DFT results

r2SCAN with HSE06 band edges gives hafnium dihydride/AlGaN₂(0001̄) (remark: this method failed its lab check) an electron barrier of 1.52 eV and a hole barrier of 2.67 eV. r2SCAN+rVV10 with HSE06 band edges predicts that Pm-3m TiRe(111) on P42/n Ag4SiO4(101) (remark: this method failed a lab check: a barrier's change between two metals on one substrate) has an electron barrier of 0.78 eV and a hole barrier of 1.02 eV. r2SCAN+rVV10 with HSE06 band edges predicts that YPt₃(110) on La₂TiO₅(100) (remark: this method failed a lab check: a barrier's change between two metals on one substrate) has an electron barrier of 1.38 eV and a hole barrier of 3.72 eV. r2SCAN+rVV10 with HSE06 band edges predicts that Mg(0001) on Pb-ended PbTiO3(100) (tetragonal perovskite structure) has an electron barrier of 0.55 eV. r2SCAN with HSE06 band edges gives ScNi₂Ga/β-Ga₂O₃(001) (remark: this method failed its lab check) an electron barrier of 0.03 eV and a hole barrier of 4.16 eV. r2SCAN+rVV10 with HSE06 band edges predicts that platinum manganese (101) on trigonal silica(101̄0) (remark: this method failed a lab check: a barrier's change between two metals on one substrate) has an electron barrier of 4.20 eV and a hole barrier of 3.67 eV. r2SCAN with hybrid band edges predicts that a-B₀.₆Al₀.₄O₀.₉₁N₀.₃₉ on a 4H-SiC substrate (remark: a learned potential made the glass; this method failed a lab check: barrier for electrons) has an electron barrier of 2.135 eV. r2SCAN+rVV10 with HSE06 band edges gives P63/mcm Zr5Si3(10-10) on F-43m BN(110) (remark: this method failed a lab check: a barrier's change between two metals on one substrate) an electron barrier of 2.91 eV and a hole barrier of 2.88 eV. r2SCAN+rVV10 with HSE06 band edges predicts that R-3 Mo3Te4(10-11) on Pmc21 ScAlN2(010) [wurtzite (10-10)] (remark: this method failed a lab check: a barrier's change between two metals on one substrate) has an electron barrier of 2.80 eV and a hole barrier of 1.41 eV. r2SCAN+rVV10 with HSE06 band edges gives Nb₃Pt(111) on hexagonal boron nitride (0001) (remark: this method failed a lab check: a barrier's change between two metals on one substrate) an electron barrier of 1.92 eV and a hole barrier of 3.60 eV. r2SCAN with HSE06 band edges predicts that ZrRu2 on CdSe(0001) (remark: this method failed its lab check) has an electron barrier of -0.47 eV and a hole barrier of 1.88 eV. r2SCAN+rVV10 with HSE06 band edges gives CuAu₃(110) on magnesium aluminate (110) (remark: this method failed a lab check: a barrier's change between two metals on one substrate) an electron barrier of 3.76 eV and a hole barrier of 3.51 eV.